Calculated properties

When AlInN₂ (R-3m) is calculated with PBEsol, the volume is 10.4 Å³ per atom.